formula; symmetry; method; bulk modulus K [GPa]
orthorhombic Al2MgN4Si; Pmn21; r²SCAN+rVV10; 201
triclinic OP; P-1; r²SCAN+rVV10; 31
tetragonal CoFeGe2La4N6Ti2; P-4m2; DFT-PBEsol; 122
Cu2Co3O5; P3m1; r²SCAN+U; 173
orthorhombic Al2Co3FeHfMo; Pmm2; DFT-PBEsol; 207
orthorhombic B2BeC2; Pmmn; r²SCAN+rVV10; 204
tetragonal Ni4TaV; P4/mmm; DFT-r2SCAN; 225
L12 MnNi3; Pm-3m; DFT-r2SCAN; 190